| Crystal | Symmetry | Case | Functional | Mean electron mass [m_e] |
|---|---|---|---|---|
| BaSrSb4O12 | P2/m | +0.75% uniaxial strain along [100] | vdW-DF2 | 0.40 |